Computed values

Compound & Symmetry & Method & C13 [GPa] & C33 [GPa] & C44 [GPa] & Poisson's ratio (Voigt–Reuss–Hill average) & Longitudinal sound velocity v$_{l}$ (polycrystalline) [km s⁻¹] & Transverse acoustic velocity v$_{T}$ in polycrystalline form [km s⁻¹] \\
\hline
AgAl$_{3}$Sb$_{2}$Te$_{2}$ & P$\bar{4}$m2 & GGA-PBEsol & 41.73 & 71.99 & 26.52 & 0.317 & 4.087 & 2.114 \\